First-principles data

compound & space group & functional & lowest optical phonon at the zone centre (negative if imaginary) [cm⁻¹] \\
\hline
NbNiCo$_4$ & F$\bar{4}$3m & r²SCAN & 98.07 \\